{"compound": "CuAu3Te4", "space_group": "C2/m, monoclinic", "system": "(10-1)-oriented surface", "method": "r²SCAN+rVV10", "remark": "perhaps lowered by a distortion", "surface energy [J/m²]": 0.3}
{"compound": "Ge2MoN4", "space_group": "R3m, rhombohedral", "method": "r2SCAN", "energy of formation [eV per atom]": -0.3}